Ca₂HfPt₄Si₃ [P4̄m2, #115]
functional: DFT-r2SCAN
ρλ along the worst axis: 24.2 ×10⁻¹⁶ Ω m²

Cs2RbWF6 [Fm-3m]
functional: r2SCAN+U
electron DOS effective mass: 0.29 mₑ
Nc at 300 K: 3.9e+18 per cm³
ΔE to next CB (same spin): 1.36 eV
energy of the opposite-spin conduction band minimum above the CBM: 0.27 eV
effective mass of a hole (m*h): 24 mₑ
density-of-states mass md* for holes: 27 mₑ